{"compound": "Fe₂B₂O₅", "space_group": "P-1", "system": "point defect Si_B (site 1 of 2), site fraction 1/8", "method": "HSE06", "total spin moment ms of the cell [μB]": 31, "maximum local spin moment [μB]": 3.620}
{"compound": "Cs₄KH₅", "space_group": "R-3m", "system": "(11-20)-oriented surface, 4.3-Å-thick slab", "method": "HSE06", "calculated band gap [eV]": 3.14}
{"compound": "Cd₆S₄SeTe", "space_group": "P1", "method": "r2SCAN0", "calculated largest eigenvalue gap in the neighborhood of the Fermi level [eV]": 2.072, "calculated ε(lowest unoccupied) − ε(highest occupied) [eV]": 2.072}
{"compound": "TiCu₂", "space_group": "Cmcm", "system": "(010)-oriented surface, 9.0-Å-thick slab", "method": "HSEsol", "workfunction [eV]": 4.69}
{"compound": "Ta₇V₆", "space_group": "R-3m", "method": "PBEsol", "mean density of states in a window of roughly ±0.4 eV centred on EF [states/eV per atom]": 1.017, "GH [GPa]": 53.98, "Young's modulus (Voigt–Reuss–Hill average) [GPa]": 149.2, "stiffness matrix element C11 [GPa]": 280.1, "stiffness matrix element C12 [GPa]": 175.7, "stiffness matrix element C13 [GPa]": 172.2}
{"compound": "MgHfBi", "space_group": "I4/mmm", "method": "HSE06", "E_form [eV atom⁻¹]": -0.29}
{"compound": "Ir₂Ni", "space_group": "I4/mmm", "system": "(001)-oriented surface, 21.6-Å-thick slab", "method": "r²SCAN", "average distance from each atom to its closest neighbor [angstrom]": 2.579, "slab thickness between the outermost nuclei [angstrom]": 19.62, "closest atom–atom distance [angstrom]": 2.540}
{"compound": "Zr4Co7Ge6", "space_group": "Im-3m", "system": "neutral Ge vacancy, 34-atom cell, from the pure elements", "method": "PET-OMat-S (machine-learned potential)", "formation energy [eV]": 2.75}
{"compound": "Ta₅S₈", "system": "point defect Nb_Ta (site 1 of 3) in a sheet, site fraction 1/10", "method": "vdW-DF2", "workfunction [eV]": 6.12}
{"compound": "Hf₄AgPd₃Cu₄", "space_group": "I4mm", "method": "HSE06", "calculated band gap [eV]": 0.00}
{"compound": "La₃Ga₂Ge₄", "system": "film, in (001) orientation,, film thickness ~8 Å, plane indexed on the ordered lattice", "method": "HISS+SOC", "mean density of states in a window of roughly ±0.2 eV centred on EF [states/eV per atom]": 0.353}
{"compound": "AlB₃P₄", "space_group": "R3m", "system": "point defect Sb_P (site 3 of 4), site fraction 1/16", "method": "PBEsol", "energy of substitution [eV]": 1.78}
{"compound": "IrRhZnSn", "space_group": "F-43m", "system": "(110) surface, 6.6 Å film", "method": "HSE06", "workfunction [eV]": 4.71}
{"compound": "Mg₂Zn₃S₂Te₃", "space_group": "R3m", "system": "(11-20)-oriented surface, 6.3-Å-thick slab", "method": "HSE06", "CBM depth below vacuum [eV]": 3.11}
{"compound": "Cu₂ZnSiS₃Se", "space_group": "Cm", "method": "PET-MAD-S 1.6 (machine-learned potential)", "K0 [GPa]": 77}
{"compound": "Mn₂Fe₃Al₃", "space_group": "Immm", "method": "MACE-MPA-0 (machine-learned potential)", "K0 [GPa]": 143}